Within HSE06, a fluorine–calcium defect pair (F_{O}–Ca_{Hf}) in monoclinic hafnia (remark: the host may rearrange around Ca_Hf–F_O(+1)) is found to have a metastable transition level above valence band (+1/0) of 1.20 eV and a metastable transition level below conduction band (+1/0) of 4.49 eV. Within HSE06, a strontium–germanium defect pair (Sr_{Zr}–Ge_{Zr}) in monoclinic zirconium dioxide (remark: the host may rearrange around Ge_Zr–Sr_Zr(0)) is found to have a metastable transition level above valence band (0/-1) of 1.71 eV and a metastable transition level below conduction band (0/-1) of 3.50 eV.